Computed values

Task: estimate the r2SCAN+SOC result for SnZr$_2$ (space group I4/mcm, #140).
Answer: mean atomic volume 22.9 Å³/atom

Q: What does r2SCAN+D3(BJ)-ATM give for As$_4$Rh$_4$SSe$_3$ (space group Cm, #8)?
A: The formation enthalpy is -0.68 eV atom⁻¹.

Task: estimate the DFT-PBEsol result for Al$_3$AsP$_2$ (space group P-4m2, #115).
Answer: static refractive index n(0) averaged over directions 2.947

Q: What does DFT (LDA) give for CdO$_4$Zn$_3$ (space group R3m, #160) (remark: doubtful: it includes the strain energy of another functional's geometry)?
A: The formation enthalpy is -1.59 eV atom⁻¹.

Task: estimate the DFT-r2SCAN result for Al$_3$Ta (space group P4/mmm, #123).
Answer: B$_0$ 120 GPa

Task: estimate the BLYP result for CrRh (space group Pmma, #51) (at 6 GPa).
Answer: electronic density of states near the Fermi level (within about 0.2 eV) 1.120 states/eV per atom and Fermi velocity averaged over the Fermi surface 3.285 10⁵ m/s

Task: estimate the DFT-HSE06 result for TiTa2AlC2 (space group P63/mmc) (on the lattice of TiMo2AlC2).
Answer: electronic density of states near the Fermi level (within about 0.4 eV) 0.211 states/eV per atom

Q: What does r2SCAN+D3(BJ)-ATM give for GaAl3BAs5 (space group R3m) (-2.25% biaxial strain in the (0001) plane)?
A: The E(ε) − E(0) is 12.41 meV per atom and the mean in-plane stress (negative in compression) is -4.384 GPa.

Q: What does DFT (LDA) give for Ca$_2$MgO$_3$ (space group Immm, #71) (at 1.5 GPa)?
A: The mean atomic volume is 11.7 Å³/atom.

Q: What does DFT-r2SCAN give for AlIn$_6$P$_7$ (space group R3m, #160)?
A: The formation enthalpy is -0.41 eV atom⁻¹.

Task: estimate the DFT (LDA) result for AlPdSb (space group F-43m, #216).
Answer: mean atomic volume 19.3 Å³/atom

Q: What does DFT-HSE06 give for Li2CdSnSeSTe2 (space group Cm, no. 8) (remark: doubtful: it includes the strain energy of another functional's geometry)?
A: The formation enthalpy is -0.78 eV atom⁻¹.